Calculations on Rb2S2 (rubidium disulfide) in Immm with r2SCAN+rVV10 yield a magnetic moment of 0.00 μB/atom. With DFT (r2SCAN), we obtain for Ca7Ni4Sn13 in P4/m a magnetic moment of 0.00 μB/atom.